Ca2O6TiZr in P4mm, No. 99 | rigid-ion Morse (force field) | volume 12.8 Å³/atom